| formula | case | functional | remark | attacked-As Bader charge [e] | partial charge (Bader) on the leaving As [e] | Bader effective charge of the F atom originating from the molecule [e] | AIM charge on the hydrogen atom being transferred [e] |
|---|---|---|---|---|---|---|---|
| amorphous As2Se3 | reaction As-As + HF → As-F + H-As of one molecule with one As-As bond, at one 2.55 Å bond picked for a low transition state, with the attacked As bonded to 2 Se and 1 As, and the leaving As to 2 Se and 1 As at angles of 101° and 103° to the bond, with the molecule beside it, before it reacts | r²SCAN+rVV10 | a learned potential made the glass | 0.37 | 0.38 | -0.80 | 0.71 |